* 3R-tungsten disulfide in R3m, no. 160, uniaxially strained by +3.6% along [11-20], zero transverse strain: rev-vdW-DF2 average nearest-neighbour interatomic distance 2.414 Å, shortest W nearest-neighbour distance 2.413 Å, longest W bond length in the first coordination shell 2.438 Å
* Sn3Se2Te4 in P-3m1, on the lattice of Zr3Se2Te4: rVV10 (remark: without LO-TO splitting) highest phonon wavenumber at q = 0 (without LO–TO splitting) 214 1/cm
* OsRb2O2F4 in C2/m, no. 12: r2SCAN meta-GGA shortest Rb nearest-neighbour distance 2.946 Å, longest Rb bond length in the first coordination shell 3.273 Å
* NiNb2 in Fmmm, no. 69: DFT (PBEsol) V/N 15.1 Å³/atom
* TiSiC2 in Pmn21, no. 31: DFT (PBEsol) electron effective mass m* 0.53 m_e
* Sr4P2HBr in R-3m, no. 166: r2SCAN meta-GGA static dielectric constant 16.3
* Cu6Ir2Hg3Mg in R3m, no. 160: DFT (PBEsol) V/N 14.7 Å³/atom
* Cd4MnSe2Te3 in Imm2: HSE06 hybrid DFT (remark: not the ground state) computed energy gap 1.26 eV
* MgBeHg2S4 in I-42m: r2SCAN meta-GGA static dielectric constant 13.7
* InS in R-3m, +4.5% shear strain between [11-20] and [0001]: DFT-LDA strain-induced change in total energy 2.080 meV/atom, τ_shear 0.578 GPa
* In2TlCs3O6 in C2/m, no. 12: DFT (PBEsol) static dielectric constant 15.5
* AgAlS2 in R-3m: r2SCAN meta-GGA lowest q = 0 optical phonon frequency ν_opt (minus sign if imaginary) 67.22 1/cm, ε∞ (isotropic average) 6.356, directionally averaged long-wavelength refractive index 2.521, refractive index difference ne − no 0.248 [lab value: AgAlS2 (chalcopyrite, I-42d): refractive index 2.3]